Computed values

formula & symmetry & system & method & remark & result \\
\hline
a-InGaZnO (In:Ga:Zn = 1:1:2) & - & O atom (bonded to 1 In and 2 Ga; 3.39 Å from the defect) at interstitial H (charge +1; as a hydroxyl; nearest metals Ga at 2.5 Å, In at 2.6 Å, In at 2.7 Å, Ga at 2.9 Å and Zn at 3.0 Å) & LAK on r²SCAN geometries & such values missed their lab check; a learned potential made the glass & ¹⁷O quadrupolar coupling constant C_Q 6.06 MHz \\
orthorhombic PbZrO3 & - & Si replacing Pb, 4g Wyckoff position, first coordination shell of 4 oxygen atoms at an average distance of 2.50 Å & HSE06 & a charge may not be stable; a lower state may be missing; the carriers may be the host's own & lowest stable net charge -2 e \\
a 6-atom Sn cluster on bare GaAs(110) & - & lowest form found, unreacted with the surface & r²SCAN+rVV10 & this method missed its lab check; the flat form isn't level & per-atom dissociation energy of the supported cluster into isolated adatoms 0.53 eV; adatom detachment energy (one atom, final state an isolated adatom) 0.86 eV; E_b = (E_slab + n E_atom − E_cluster/slab)/n 3.19 eV; energy to split into supported clusters of 4 and 2 atoms 1.19 eV; energy to split into supported clusters of 3 and 3 atoms 1.43 eV \\
h-BN & P63/mmc & N on B's site, at the measured lattice, charge +1, spin 1/2, about D3h symmetry, nucleus: B with 3 N at 1.44 to 1.45 Å, 4.41 Å from the atom with the most spin, mean of 6 alike & HSE06 & - & ¹¹B nuclear quadrupole coupling eQV_zz/h 3.72 MHz; asymmetry parameter of the electric-field-gradient (EFG) tensor 0.01; Voronoi spin population of the atom 0.000 electrons \\
C diffusion along the Σ5 (210)[001] symmetric tilt grain boundary in fcc Cu & - & - & PBEsol & the same calculation in r2SCAN missed its lab check & segregation energy from the Cu lattice interior, most stable bulk site as reference (negative = stable segregation) -0.86 eV \\
Al(C2H5)2(dmap) adsorbed on Al/Cu-terminated θ-CuAl2(101) & - & dmap: 1-dimethylamino-2-propoxide & detailed balance with unit sticking on optB88-vdW//rev-vdW-DF2 & the same calculation in rev-vdW-DF2 missed its lab check on binding energies & log10 k_des (s⁻¹) at 200 °C 0.7; log10 k_des (s⁻¹) at 300 °C 3.8; log10 k_des (s⁻¹) at 400 °C 5.9 \\
reaction Rh(C2H4)2(acac)* → Rh(CH3C(O)CHC(CH2)O)(C2H4)2* + H* on Rh(211) precovered with 7.9 NH per nm² & - & 1.78 nm² cell, acac: acetylacetonate & harmonic transition-state theory on rev-vdW-DF2 & this method missed its lab check on clean surfaces' barriers; may be too fast, as any rise to the separated fragments isn't counted & log10(k_f/s⁻¹) at 200 °C -0.8; log10(k_f/s⁻¹) at 300 °C 1.5; log10(k_f/s⁻¹) at 400 °C 3.0; log10 of the probability of reaction per impinging gas molecule at 300 °C, provided the layer does not block it -6.4 \\
osmium adatom on platinum (100) & - & - & transition-state theory on r²SCAN+rVV10 & this method missed its lab check on barriers; the adatom is metastable, as it's lower once it enters or rearranges the surface; the prefactor is assumed, and may be tenfold off & per-path rate constant for adatom exchange with a surface atom at 25 °C 2.4e+09 s⁻¹; per-path rate constant for adatom exchange with a surface atom at 100 °C 9.7e+09 s⁻¹; per-path rate constant for adatom exchange with a surface atom at 250 °C 4.9e+10 s⁻¹; per-path rate constant for adatom exchange with a surface atom at 400 °C 1.2e+11 s⁻¹ \\
aluminum- and gadolinium-doped Pca2_1 Hf0.5Zr0.5O2 with the two dopants on 6.25% and 6.25% of the cation sites respectively and 3.12% of the O sites vacant for charge compensation & - & zero external stress, single Hf14Zr14Al2Gd2O62 SQS cell, concerted ferroelectric switching by O migration across the cation layers via Pbcm & r2SCAN & the same calculation in r2SCAN+rVV10 missed its lab check; real films switch at far lower fields & intrinsic coercive field from the maximum slope of the switching path, forward 15.2 MV/cm; homogeneous-switching coercive field from the path's steepest slope, backward 18.1 MV/cm \\
a free-standing (111) film of 3 cation layers cut from non-polar orthorhombic (Pbcn) ZrO2 & - & indexed on a 5.0 × 5.6 × 5.2 Å cell, bare & one-shot HSE06 on r²SCAN+rVV10 orbitals and geometries & this method missed its lab check; the Pbcn crystal isn't quite a minimum; it may have no barrier to the lower form; only metastable; the k-mesh can miss a band edge & bulk-referenced ionization potential on the side with the higher vacuum level 8.42 eV; bulk-based ionization potential (IP) of the surface with lower E_vac 7.97 eV \\
4H-SiC & - & defect pair of Ge replacing Si and Ge replacing Si, 4H polytype, charge 0, on the Si site with 4 C at 1.89 to 1.90 Å, atom: C with 2 Si at 1.86 to 1.87 Å and 2 Ge at 1.94 to 1.95 Å, 1.9 Å from the defect & r²SCAN ΔSCF & such values missed their lab check & carbon 1s core-electron binding energy minus its value at the same site in the defect-free lattice 0.07 eV; C 1s core-level binding energy shift relative to the average over C sites in the perfect crystal 0.10 eV; initial-state component of the carbon 1s XPS chemical shift, referenced to the same crystallographic site in the defect-free host 0.25 eV; core-hole screening component of the carbon 1s XPS chemical shift vs. the same crystallographic site in the defect-free crystal -0.18 eV \\
reaction HCl + Ta(O)(OH)2(NHTa(O)(OH)2) → Ta(O)(OH)2(NH2) + Ta(O)Cl(OH)2 in aqueous solution & - & pure water as a continuum only, non-dissociated solutes at 1 mol/L & ωB97M-V/C-PCM//B3LYP-D4 & checked against only a few measurements & ΔG at 25 °C -65.2 kJ mol⁻¹ \\